Compound	Space group	System	Functional	Remark	Result
wurtzite AlN	P63mc	Zn on Al's site next to a vacancy of Al, net spin 2 μB at charge 0 and 3 μB at charge -1	DD-r²SCAN	the spin is unsure; may be a broken-symmetry spin state	generalized coordinate change ΔQ, charge states 0/-1 1.21 amu^½ Å; maximum ionic displacement between the 0 and -1 charge states 0.15 Å
monoclinic ZrO2	P21/c	Ag on Zr's site, net spin 1 μB at charge 0 and 0 μB at charge -1	HSE06	one charge is never the lowest (negative U); the same atoms are lower as another defect	generalized coordinate change ΔQ, charge states 0/-1 2.77 amu^½ Å; maximum ionic displacement between the 0 and -1 charge states 0.21 Å
4H-SiC	-	complex formed by a vanadium-for-Si substitution and a Cl-for-C substitution, on the quasi-cubic site of C and the quasi-cubic site of Si, net spin 2 μB at charge +2 and 3 μB at charge +1	HSE06	the spin is unsure	generalized coordinate change ΔQ, charge states +2/+1 1.49 amu^½ Å; maximum ionic displacement between the +2 and +1 charge states 0.26 Å
Si-I	-	(Zn_Si + Sn_Si) complex, spin state with total moment 1 μB for defect charge -1 and 0 μB for defect charge -2	HISS	-	generalized coordinate change ΔQ, charge states -1/-2 1.56 amu^½ Å; maximum ionic displacement between the -1 and -2 charge states 0.08 Å
HfZrO4	Pc	interstitial N, net spin 0 μB at charge +5 and 1 μB at charge +4, in a metastable form at charge +5	DD-r²SCAN	one charge is never the lowest (negative U); an unsure charge correction; a lower structure may be missing	generalized coordinate change ΔQ, charge states +5/+4 3.31 amu^½ Å; maximum ionic displacement between the +5 and +4 charge states 0.35 Å
β-Ga2O3	-	Au_Ga center, Ga site in a shell of 6 O, mean radius 2.00 Å, charge states 0 and -1 with net moments of 0 μB and 1 μB respectively	r2SCAN	-	generalized coordinate change ΔQ, charge states 0/-1 2.48 amu^½ Å; maximum ionic displacement between the 0 and -1 charge states 0.22 Å